DFT results

PBEsol gives the (110) facet of Rb2Pt3S4 (Fmmm) (11.0 Å slab) a calculated band-gap energy of 0.00 eV.
BEEF-vdW predicts that Co2LiGe (P4/mmm) has a calculated band-gap energy of 0.00 eV.
HSE06 gives zinc telluride (ZnTe) (P4/nmm) a calculated band-gap energy of 1.30 eV. As measured, ZnTe (cubic, F-43m) has a band gap of 2.2 eV (298 K).
LDA predicts that the (11-20) facet of In3GaP2Sb2 (R3m) (8.6 Å slab) has a calculated band-gap energy of 0.96 eV.
PBEsol predicts that the (100) facet of CdVO3 (Pnma) (14.3 Å slab) has a calculated band-gap energy of 0.00 eV.
PBEsol gives TaMoW2B2 (Cmmm) a calculated band-gap energy of 0.00 eV.
HSE12s predicts that the (101) surface of TaPt (P4/mmm) (9.2 Å film) has a calculated band-gap energy of 0.00 eV. Measurements on bulk TaPt (phase not stated) find a band gap of 0 eV (a metal, no gap).
HSEsol+SOC predicts that the (10-10) facet of TaMo5 (P-3m1) (3.9 Å slab) has a calculated band-gap energy of 0.00 eV.
PBEsol predicts that the (100) facet of CoCuAl (P2_1/m) (7.7 Å slab) has a calculated band-gap energy of 0.00 eV.
HISS predicts that AgCuAu2Sn2 (Cmme) has a calculated band-gap energy of 0.00 eV.
HSE06 gives La4In3GaO12 (P-1) a calculated band-gap energy of 4.48 eV.
HSE06 gives the (100) surface of Li5CuO4 (P-1) (13.2 Å film) a calculated band-gap energy of 2.78 eV.
PBEsol predicts that antifluorite Li2S (Fm-3m) has a calculated band-gap energy of 3.21 eV.
HSE06 gives alpha-beryllium oxide a calculated band-gap energy of 9.53 eV. In the lab, it shows a band gap of 10.59 eV (wurtzite).
HSE06 predicts that the (110) facet of Sc5Pt4Zn (P4/mmm) (9.4 Å slab) has a calculated band-gap energy of 0.00 eV.
HSE06 predicts that Nb4Co3RuAl2 (C2) has a calculated band-gap energy of 0.00 eV.